Calculated properties

gaseous CBr3I⁺, doublet, rearranged, cation of: tribromoiodomethane; ωB97X-D3(BJ) (remark: the ion is at best metastable); shortest C-Br distance: 1.880 Å; C-I distance: 2.144 Å